Simulation summary

β-Si3N4, complex of N-site C and a vacant N site, charge 0, Cs symmetry by PBEsol at r²SCAN's lattice -> d_min(C–Si) at the defect 1.696 Å
Si-I, complex of a Te substitutional and the C interstitial, charge +2, C1 symmetry by r2SCAN -> d_min(C–Si) at the defect (64-atom host supercell, 1 k-point) 1.790 Å, total spin magnetic moment 0 μB